Calculated properties

Crystal & Space group & Case & Theory & Remark & Result \\
\hline
Ta4N5 & I4/m & Sn on Ta's site & optB86b-vdW on r²SCAN geometries & not checked against measurements & heat of solution of tin (references: bulk Sn and bulk Ta) 5.40 eV \\
hexagonal La₂O₃ & - & yttrium on the lanthanum site complexed with zirconium on the lanthanum site, charge state -1 & r2SCAN & such values missed their lab check & initial-state O 1s core-level shift ΔEB with respect to the perfect crystal for the atom at 0.9 Å from the defect centre -0.02 eV; initial-state O 1s core-level shift ΔEB with respect to the perfect crystal for the atom at 2.0 Å from the defect centre -0.20 eV; initial-state O 1s core-level shift (CLS) in binding energy vs. pristine bulk, mean over 2 atoms 2.9 Å from the defect centre -0.06 eV; initial-state O 1s core-level shift (CLS) in binding energy vs. pristine bulk, mean over 2 atoms 3.0 Å from the defect centre 0.21 eV; initial-state O 1s core-level shift (CLS) in binding energy vs. pristine bulk, mean over 2 atoms 3.3 Å from the defect centre -0.02 eV; initial-state O 1s core-level shift ΔEB with respect to the perfect crystal for the atom at 4.1 Å from the defect centre 0.30 eV \\
amorphous GaZnO_x (Ga/Zn = 2/1) & - & Ga atom (bonded to 4 O; 3.93 Å from the defect) at an O vacancy holding two H (charge +2; as one H on metal and a hydroxyl; the missing O was bonded to 2 Ga and 2 Zn; nearest metals Ga at 1.9 Å, Zn at 1.9 Å, Ga at 2.4 Å, Zn at 2.5 Å and Zn at 3.3 Å) & r2SCAN & not checked against measurements; a learned potential made the glass; without the cell's charged background, about 0.2 eV higher per unit of positive charge; with the core hole its sign may differ & Ga 1s binding energy shift in the initial-state approximation, relative to the Ga mean in the pristine film 0.44 eV; initial-state Ga 1s core-level binding energy shift relative to the same atom in the defect-free structure 0.16 eV \\
transition state of the gas-phase protolysis InCp + CH3SH → In(CH3S) + CpH & - & via the spin-singlet route & ωB97X-D3(BJ) & - & magnitude of ν_imag 1039 1/cm; q_Hirshfeld (first reactant fragment) 0.00 e \\
Rh(CH₂CHCH₂)₃ on the (111) surface of rhodium & - & - & detailed balance with unit sticking on rev-vdW-DF2 & this method missed its lab check on binding energies & log10 of the desorption rate constant in s⁻¹ at 200 °C -2.4; log10 of the desorption rate constant in s⁻¹ at 300 °C 1.1; log10 of the desorption rate constant in s⁻¹ at 400 °C 3.5 \\
MoSi₂ & I4/mmm & unsupported (101) film with a thickness of 1.19 nm, made, 12-atomic-layer slab, both surfaces Si-terminated, unrelaxed spacing of 0.99 Å to the subsurface Mo layer, ordered N adlayer (7.4 atoms/nm²) on the top surface, T = 300 K, transport along [11̄1̄] & RPBE on rescaled r²SCAN geometries & not checked against measurements; partly reconstructed from the ideal cut & ballistic conductance divided by width (Gb/W) 4.47 G₀/nm; Sharvin conductance per unit area 0.289 ×10¹⁵ S/m²; Sharvin conductance per unit area relative to the bulk value 1.99; conductivity normalised by its bulk value at the same constant τ 0.851; ballistic conductance relative to the clean film along the same crystal direction 0.708 \\
single Co-for-Ru substitution in the uppermost atomic plane of Ru(101̄1) & - & - & rev-vdW-DF2 & this method missed its lab check on pure metals; reference state: a lower magnetic state may have been missed & impurity segregation energy, E(this site) − E(same site type 4.4 Å deep) -0.34 eV \\
amorphous GaZnO_x (Ga/Zn = 5/1) & - & metal with a share of the trapped electrons at an O vacancy holding one H (charge -1; with two electrons trapped on metals) & LAK ΔSCF on r²SCAN geometries & not checked against measurements; a learned potential made the glass; without the cell's charged background, about 0.2 eV higher per unit of positive charge; some sites include a lasting rearrangement of the glass & mean Ga 2p core-level binding-energy shift over 52 Ga sites (relative to the Ga mean in the defect-free film) -0.60 eV; lowest Ga 2p binding energy shift among 52 Ga sites with respect to the Ga average in the defect-free film -1.19 eV; maximum ΔEB(Ga 2p) over 52 Ga-occupied sites, referenced to the mean for Ga in the defect-free film -0.20 eV; average Ga 2p binding energy shift of the 38 Ga atoms coordinated by 3 O, with respect to the Ga average in the defect-free film -0.60 eV; average Ga 2p BE shift for the 7 sites with 3 O and 1 H nearest neighbors (vs. the Ga mean in the defect-free film) -0.52 eV; average Ga 2p binding energy shift of the 5 Ga atoms coordinated by 4 O, with respect to the Ga average in the defect-free film -0.62 eV \\